DFT results

lithium strontium chromium nitride (Li2SrCrN3) (Pbca, orthorhombic)
functional: r²SCAN
main component V_zz of the EFG tensor at Sr: -7.35 ×10²¹ V/m²
asymmetry parameter of the electric field gradient at Sr: 0.22
absolute value of the nuclear quadrupole coupling constant of strontium: 54.2 MHz
highest NQR transition frequency for Sr: 8.99 MHz
main component V_zz of the EFG tensor at Cr: -3.67 ×10²¹ V/m²
asymmetry parameter of the electric field gradient at Cr: 0.59

Ta4NbMn (P4/mmm)
functional: r²SCAN
Bader volume averaged over Ta sites: 17.3 Å³
Bader volume averaged over Nb sites: 16.5 Å³
Bader volume averaged over Mn sites: 14.6 Å³

Zr6O2N (Pnnm, orthorhombic)
functional: r²SCAN
intraband plasma frequency: 2.49 eV
√⟨v_F²⟩: 2.80 ×10⁵ m/s
ρλ: 23.6 ×10⁻¹⁶ Ω m²
minimum plasma frequency: 2.14 eV
maximum plasma frequency: 3.01 eV
figure of merit ρλ along the optimal transport axis: 17.4 ×10⁻¹⁶ Ω m²

zirconium cobalt boride (ZrCo2B2) (I4/mmm, tetragonal)
functional: r²SCAN
remark: metallic, and in good metals electrons carry most of the heat
bulk-to-shear modulus ratio: 1.42
longitudinal sound velocity: 7.93 km/s
transverse acoustic velocity: 4.78 km/s
v_m: 5.29 km/s
Debye temperature: 725 K
minimum lattice thermal conductivity κ_min: 2.1 W m⁻¹ K⁻¹

Ca4ZnIn3 (P4/mmm)
functional: r²SCAN
real relative permittivity (n² − k²) at 633 nm: -7.4
dielectric loss factor ε″ at 633 nm wavelength: 12

cesium uranium tungsten oxide (Cs2U3WO12) (C2/m, monoclinic)
functional: r2SCAN+U
V/N: 18.6 Å3/atom

Ni6Cu2Ga intermetallic (P42/mnm, tetragonal)
functional: r²SCAN
intraband plasma frequency: 4.60 eV
√⟨v_F²⟩: 3.21 ×10⁵ m/s
ρλ: 10.0 ×10⁻¹⁶ Ω m²
minimum plasma frequency: 4.38 eV
maximum plasma frequency: 4.71 eV
figure of merit ρλ along the optimal transport axis: 9.86 ×10⁻¹⁶ Ω m²

sodium cerium indium chloride (NaCeIn2Cl6) (C2/m, monoclinic)
functional: HSE
size of the largest magnetic moment inside any cerium atomic sphere: 0.98 μ_B

potassium barium iodide (K2BaI4) (C2/m, monoclinic)
functional: r2SCAN+rVV10
mean Bader charge on potassium atoms: 0.84 e
mean Bader charge on barium atoms: 1.51 e
mean Bader charge on iodine atoms: -0.80 e

CsMgAsO4 (R-3)
functional: r²SCAN
elastic modulus c15: 1.9 GPa

Sc4Pd3Ga16 intermetallic (P4/mmm, tetragonal)
functional: r²SCAN
hyperbolic bandwidth: 0.00 eV
mean interband ε″ (800–2500 nm): 41

vanadium tungsten oxide (VWO4) (Pna21, orthorhombic)
functional: r2SCAN+U
mean Bader charge on vanadium atoms: 1.95 e
mean Bader charge on tungsten atoms: 2.91 e
mean Bader charge on oxygen atoms: -1.22 e

calcium nickel antimonide (CaNiSb) (I41md, tetragonal)
functional: r²SCAN
V/N: 22.6 Å3/atom

ordered Ga0.75Al0.25P (I-42m, tetragonal)
functional: r²SCAN
energy separation ΔE to the next valence band: 0.00 eV

lanthanum rhodium silicide (La2Rh12Si7) (P-6, hexagonal)
functional: r²SCAN
450 nm reflectance: 51 %
550 nm reflectance: 55 %
633 nm reflectance: 56 %
650 nm reflectance: 57 %

niobium gold nitride (Nb2AuN) (Cmcm, orthorhombic)
functional: r²SCAN
elastic modulus c11: 299 GPa
elastic modulus c12: 196 GPa
elastic modulus c13: 101 GPa
elastic modulus c22: 327 GPa
elastic modulus c23: 178 GPa
elastic modulus c33: 395 GPa

BaAu3GaAl intermetallic (Cmcm, orthorhombic)
functional: r²SCAN
number of 5p electrons per barium atom in filled states: 6.0
DOS-weighted average of E − E_F over occupied Ba 5p states: -14.29 eV
number of 5d electrons per gold atom in filled states: 9.7
DOS-weighted average of E − E_F over occupied Au 5d states: -4.99 eV
number of 4s electrons per gallium atom in filled states: 1.5
DOS-weighted average of E − E_F over occupied Ga 4s states: -6.58 eV

Ni2Pt3Ag intermetallic (P4/mmm, tetragonal)
functional: r²SCAN
Im ε_inter at ħω = 3 eV: 11
Im ε_inter at ħω = 5 eV: 4.9

ordered SnTe0.25S0.75 (Pm, monoclinic)
functional: HSE
calculated E_gap: 0.73 eV

La2Cu3Zn4Al intermetallic (P-4m2, tetragonal)
functional: r²SCAN
Im ε_inter at ħω = 3 eV: 7.4
Im ε_inter at ħω = 5 eV: 7.0

thallium neodymium holmium sulfide (Tl3Nd2HoS6) (C2/m, monoclinic)
functional: r2SCAN+rVV10
mean Bader charge on thallium atoms: 0.61 e
mean Bader charge on neodymium atoms: 1.94 e
mean Bader charge on holmium atoms: 1.95 e
mean Bader charge on sulfur atoms: -1.28 e

YPt2Ge2 (C2/m)
functional: r²SCAN
bare Drude plasma energy: 4.89 eV
lowest unscreened intraband plasma energy over electric-field directions: 4.20 eV
lowest plasmon excitation energy: 15.08 eV
plasmonic quality factor −ε_1/ε_2 at 633 nm: 0.08
total solar absorptance of an opaque surface: 45 %
luminous transmittance of a 10 nm thick film: 33 %

Pd3Cu3Au2 intermetallic (Pmmm, orthorhombic)
functional: r²SCAN
ρλ figure of merit along the worst transport axis: 11.1 ×10⁻¹⁶ Ω m²

SrLaAu2 intermetallic (P4/mmm, tetragonal)
functional: r²SCAN
heat of formation: -0.81 eV atom⁻¹

LaMg9Ag3 intermetallic (C2/m, monoclinic)
functional: r²SCAN
K_0: 51 GPa

magnesium manganese rhenium nitride (Mg2MnReN4) (I-42m, tetragonal)
functional: r²SCAN
Mn local moment: 3.65 μ_B
Re local moment: -0.20 μ_B

In3Se4 (C2/m)
functional: r2SCAN+rVV10
Bader volume averaged over In sites: 18.2 Å³
Bader volume averaged over Se sites: 31.6 Å³

strontium indium uranium selenide (SrIn2USe4) (P2/m, monoclinic)
functional: HSE
calculated lowest direct bandgap: 1.40 eV

C20H24N2O14Rb2 (P-1)
functional: r2SCAN+rVV10
mean Bader charge on rubidium atoms: 0.90 e
mean Bader charge on carbon atoms: 0.50 e
mean Bader charge on oxygen atoms: -1.26 e
mean Bader charge on nitrogen atoms: -1.26 e
mean Bader charge on hydrogen atoms: 0.35 e

VP2O7 (Fdd2, orthorhombic)
functional: r2SCAN+U
shear modulus G: 40.0 GPa
E: 94.7 GPa
Poisson's ratio σ: 0.18
density: 2.91 g/cc
bulk modulus B: 43.2 GPa
universal anisotropy factor A_U: 0.89

C20H16N2 (P21)
functional: r2SCAN+rVV10
hole eff. mass (b direction): 2.4 m_e
m_h* (2° from a): 28 m_e

manganese chromium telluride (MnCr2Te4) (Fdd2, orthorhombic)
functional: r²SCAN
modulus of the Mn atomic spin moment with SO coupling: 4.19 μ_B
modulus of the Cr atomic spin moment with SO coupling: 3.48 μ_B
modulus of the Te atomic spin moment with SO coupling: 0.16 μ_B
total spin magnetic moment with spin-orbit coupling: 11.05 μB per formula unit